With DFT-LDA, we obtain for trigonal ordered Zr0.5Ti0.5S2 (space group P-3m1) (+3% biaxial strain in the (0001) plane) (remark: without LO-TO splitting) a highest zone-center phonon frequency of 346 cm⁻¹.
Calculations on Mg3ZnO4 (space group Cmmm) (-2% biaxial strain in the (001) plane) with MACE-MPA-0 (machine-learned potential) (remark: without LO-TO splitting) yield a highest zone-center phonon frequency of 555 cm⁻¹.
Calculations on rhombohedral AlGaIn2O6 (space group R3) with DFT (PBEsol) (remark: without LO-TO splitting) yield a highest zone-center phonon frequency of 650 cm⁻¹.
With PET-MAD-S 1.6 (machine-learned potential), we obtain for Au3La (space group Fm-3m) (on the lattice of Mg3La) (remark: without LO-TO splitting) a highest zone-center phonon frequency of 74 cm⁻¹.